intermetallic Cs2Pt2In (space group Immm) by r2SCAN+rVV10 => magnetic moment 0.00 μB per atom
intermetallic Ta3Ru8Al5 (space group I4/mmm) by DFT (r2SCAN) => magnetic moment 0.00 μB per atom
Ti4NiGa10Ge (titanium nickel gallium germanide) (space group I4/mmm) by DFT (r2SCAN) => V/N 14.9 Å³/atom
TaCoSi (tantalum cobalt silicide) (space group Pnma), isolated Cu solute atom by DFT (r2SCAN) => solution energy of Cu relative to its pure element 0.19 eV, solution energy of Cu referenced to its chemical potential at saturation 0.35 eV, change in crystal volume on incorporating a single copper impurity 2.1 Å3, enthalpy of solution at saturation relative to that from the pure element 0.16 eV
Nb4CrSi3 (niobium chromium silicide) (space group I4/mcm) by DFT (r2SCAN) => modulus of elasticity in shear 114 GPa, E-modulus 284 GPa
CrTa5Te4 (space group Cmmm), (010) surface, no spin by r2SCAN+rVV10 => surface energy γ 0.25 J/m²
ordered Ba0.5Ca0.5CoSi (space group Pmma) by DFT (r2SCAN) => mass density 4.26 g/cm3, cohesive energy E_c 4.25 eV atom⁻¹, total DOS at the Fermi energy 0.571 per eV per atom
Nb3C2S2 (space group P-3m1) by DFT (r2SCAN) => enthalpy of formation -0.87 eV atom⁻¹
alpha2-trititanium aluminide by DFT-PBEsol => mass density 4.39 g/cm3, formation energy with respect to competing phases -45 meV atom⁻¹, total DOS at the Fermi energy 0.58 per eV per atom; vs experiment: density = 4.2 g/cm³
AuIn7Ga24P32 (gold indium gallium phosphide) (space group P-42m) by r2SCANh => mass density 4.46 g/cm3, formation energy with respect to competing phases 57 meV atom⁻¹
Ti2ON (space group P63/mmc) by DFT (r2SCAN) => magnetic moment 0.00 μB per atom
Ga20Nb4PO39N (space group P1) by DFT (r2SCAN) => enthalpy of formation -2.14 eV atom⁻¹